Simulation summary

formula  symmetry  functional  phonon-limited resistivity at 300 K along the best direction in r2SCAN [μΩ cm]
La2TlH2  I4/mmm  r2SCAN meta-GGA  47.29